HSE06 run on Pb4At5I3 (space group Cm) (remark: doubtful: it includes the strain energy of another functional's geometry) finished: alloy formation enthalpy from the P63mc parent compounds PbAt2 and PbI2 = 0.505 meV/atom